{"formula": "low-cristobalite BeF2", "case": "neutral Vac(F) defect, 48-site supercell, μ_Be at the Be-rich limit", "xc": "HSE06", "E_f [eV]": 2.2}
{"formula": "InGeS3", "sg": "P-31m", "case": "2D slab, 2-layer", "xc": "HISS", "computed VBM–CBM gap [eV]": 2.8}
{"formula": "LaPd2Au", "sg": "Pmma", "case": "Hf(La) defect, site fraction 1/8", "xc": "r2SCAN", "a [Å]": 5.435, "b-axis length [Å]": 4.353, "c-axis lattice parameter [Å]": 6.829, "average distance from the impurity site to the 13 nearest atoms [Å]": 3.173, "relative change in volume per atom [%]": -1.941}
{"formula": "parkerite-type Ni3Bi2Se2", "case": "neutral Vac(Bi) defect (site 1 of 2), vs. pure elements, 28 atoms/cell", "xc": "PBEsol", "E_f [eV]": 1.0}
{"formula": "MoIr2Co", "sg": "I4/mmm", "xc": "r²SCAN+rVV10", "DOS near EF (about ±0.2 eV) [states/eV per atom]": 0.533, "Fermi velocity averaged over the Fermi surface [10⁵ m/s]": 5.003, "spin polarization near the Fermi level [%]": -8.69, "maximum spin magnetic moment on a single atom [μ_B]": 1.782}
{"formula": "Cu2NiAsS4", "sg": "I-42m", "case": "(100) surface, 7.8 Å film", "xc": "MACE-MPA-0 (machine-learned potential)", "γ_surf [J/m^2]": 0.4}
{"formula": "Nb8CN3", "sg": "P-3m1", "case": "neutral C(N) defect (site 2 of 2), vs. pure elements, 48 atoms/cell", "xc": "HSE06", "remark": "doubtful: it includes the strain energy of another functional's geometry", "E_f [eV]": 0.6}
{"formula": "Fe3Si", "sg": "Fm-3m", "case": "Ti(Si) defect, site fraction 1/8", "xc": "r²SCAN+rVV10", "remark": "doubtful", "DOS near EF (about ±0.4 eV) [states/eV per atom]": 0.741, "spin polarization near the Fermi level [%]": -40.32, "net μ_spin per cell [μ_B]": 51.86, "maximum spin magnetic moment on a single atom [μ_B]": 2.719}
{"formula": "Cs2PbF2Cl2", "sg": "I4/mmm", "xc": "r2SCAN", "conduction-band effective mass [m_e]": 0.58}
{"formula": "TaNb2Al", "sg": "P4/mmm", "case": "(110) surface, 9.5 Å film", "xc": "PBEsol", "γ_surf [J/m^2]": 2.3}
{"formula": "ordered SnS1.2Se0.8", "sg": "Cm", "case": "P(Se) defect (site 3 of 4), site fraction 1/8", "xc": "SCAN+rVV10", "remark": "doubtful", "net μ_spin per cell [μ_B]": 0.334, "maximum spin magnetic moment on a single atom [μ_B]": 0.078}
{"formula": "ThOHCl", "sg": "R-3m", "case": "neutral O vacancy, 32-atom cell, from the pure elements", "xc": "rVV10", "E_f [eV]": 6.3}
{"formula": "Ca4Ni3Bi8", "sg": "P-4m2", "case": "neutral Vac(Bi) defect (site 1 of 4), cell size N_atoms = 30", "xc": "BEEF-vdW", "remark": "doubtful: the cells may differ in a second way, such as a distortion that only some of them made, so their differences needn't come from the stated change", "DOS near EF (about ±0.4 eV) [states/eV per atom]": 0.595}
{"formula": "Y5In3", "sg": "C2/c", "case": "Zr substituting for Y (6-fold site), 1 in 20", "xc": "BEEF-vdW", "remark": "doubtful: the average over energy may be far from the value at the Fermi level itself, and can even change the other way", "DOS near EF (about ±0.4 eV) [states/eV per atom]": 1.041}
{"formula": "Ca4GaP", "sg": "P4/mmm", "xc": "PBEsol", "elastic stiffness coefficient c33 [GPa]": 79.74, "elastic stiffness coefficient c44 [GPa]": 15.30, "Poisson's ratio (Voigt–Reuss–Hill average)": 0.273}
{"formula": "Mg3Se2Te", "sg": "Cc", "xc": "HSE06", "conduction-band effective mass [m_e]": 0.20}
{"formula": "β-Al2TiO5", "sg": "Cmcm", "case": "Hf(Ti) defect, site fraction 1/6", "xc": "HSE06", "a [Å]": 3.588, "b-axis length [Å]": 9.372, "c-axis lattice parameter [Å]": 9.765, "average distance from the impurity site to the 6 nearest atoms [Å]": 2.058, "relative change in volume per atom [%]": 1.610}
{"formula": "Mg2Cd2ZnS5", "sg": "Cm", "xc": "r2SCAN", "a [Å]": 13.34, "b-axis length [Å]": 4.015, "c-axis lattice parameter [Å]": 9.869, "angle between the a and c axes of the conventional cell [deg]": 119.4}
{"formula": "MgZr4Cu", "sg": "P4/mmm", "case": "neutral Vac(Cu) defect, vs. pure elements, 24 atoms/cell", "xc": "PET-OMat-S (machine-learned potential)", "E_f [eV]": 1.1}
{"formula": "Ta4NbAu", "sg": "Amm2", "xc": "HSE06", "DOS near EF (about ±0.4 eV) [states/eV per atom]": 0.674, "enthalpy of mixing ΔH_mix from the Cmmm end members Nb5Au and Ta5Au [meV atom⁻¹]": -12.97}
{"formula": "K3In2Br5", "sg": "I4/mmm", "case": "(110) surface plane, 9.8 Å thick", "xc": "PBEsol", "CBM depth below vacuum [eV]": 2.5}
{"formula": "MgCdZn4S6", "sg": "R3m", "case": "neutral Zn(Cd) defect, vs. pure elements, 48 atoms/cell", "xc": "PBEsol", "E_f [eV]": -0.5}
{"formula": "YScS3", "sg": "Cmcm", "xc": "r2SCAN", "cell volume per atom [Å3/atom]": 21}
{"formula": "AuBi", "sg": "Fddd", "case": "(010) surface, 9.1 Å film", "xc": "HSE06", "remark": "doubtful: it includes the strain energy of another functional's geometry", "γ_surf [J/m^2]": 0.5}
{"formula": "Nb2Al3", "sg": "C2/m", "case": "(100) surface plane, 10.4 Å thick", "xc": "r2SCAN", "γ_surf [J/m^2]": 1.9}
{"formula": "PdNb2S6", "sg": "C2/m", "xc": "r²SCAN+D3(BJ)", "a [Å]": 11.81, "b-axis length [Å]": 3.274, "c-axis lattice parameter [Å]": 9.940}
{"formula": "Ni6In2SnSb", "sg": "Pmm2", "xc": "PBEsol", "DOS near EF (about ±0.4 eV) [states/eV per atom]": 0.614}
{"formula": "CsRbAg2ZrTe4", "sg": "P2", "xc": "r2SCAN", "computed largest spacing between adjacent energy levels near the Fermi level [eV]": 1.692, "computed E_LUMO − E_HOMO [eV]": 1.692}
{"formula": "La3Y5O12", "sg": "Pm", "xc": "MACE-MPA-0 (machine-learned potential)", "cell volume per atom [Å3/atom]": 14}
{"formula": "HfNiP", "sg": "Pnma", "case": "neutral Vac(P) defect, vs. pure elements, 24 atoms/cell", "xc": "HSE06", "remark": "doubtful: it includes the strain energy of another functional's geometry", "E_f [eV]": 3.7}
{"formula": "RuNiGaAl", "sg": "Pmmm", "case": "Si(Al) defect, site fraction 1/8", "xc": "HISS", "DOS near EF (about ±0.4 eV) [states/eV per atom]": 0.180}
{"formula": "ordered Hf0.75Ti0.25S2", "sg": "R-3m", "case": "Nb(Hf) defect, site fraction 1/12", "xc": "vdW-DF-C09", "remark": "doubtful: it includes the strain energy of another functional's geometry", "energy of substitution [eV]": 1.8}